* CoW(PO₄)₂ (#11): r2SCAN+U E_hull 56 meV atom⁻¹, ρ_calc 5.05 g/cm^3
* C₈H₅NO (#14): r2SCAN+rVV10 E_hull 297 meV atom⁻¹, E_coh 5.42 eV per atom, ρ_calc 1.48 g/cm^3